compound  symmetry  method  remark  E_f [eV/atom]
Cu2MnGeS4  I-42m  optB86b-vdW  doubtful: it includes the strain energy of another functional's geometry  -0.47
SrZnO2 (strontium zinc oxide)  Cmcm  GGA-PBEsol  -  -2.15
Sc2PAs  R-3m  MACE-MPA-0 (machine-learned potential)  -  -1.44
Mo2Al2C  P63/mmc  r²SCAN  -  -0.16
VMoNi8  P4/m  GGA-PBEsol  -  -0.15
Ru2NiAl  P4/mmm  rSCAN  doubtful: it includes the strain energy of another functional's geometry  -0.23
Mo3PtNi2  Cmmm  GGA-PBEsol  -  -0.11
Ti5Ir6Cu  Immm  BEEF-vdW  doubtful: it includes the strain energy of another functional's geometry  -0.75
Mn2Co3Ni5  P4/mmm  r²SCAN  doubtful: it includes the strain energy of another functional's geometry  -0.01
CeP5  P21/m  PET-OMat-S (machine-learned potential)  -  -0.54
HfZrTa4Mo2C6  Pm  PET-OMat-S (machine-learned potential)  -  -0.53
HfTiTa2Si8  P2  rev-vdW-DF2  -  -0.45
PbSnCd2Se4  R3m  PET-OMat-S (machine-learned potential)  -  -0.49
HfNi6Al  Amm2  MACE-MPA-0 (machine-learned potential)  -  -0.48
FeCoPd4Ni10  C2/m  r²SCAN  -  0.04
VAg3  Pm-3m  HSE  doubtful: it includes the strain energy of another functional's geometry  0.09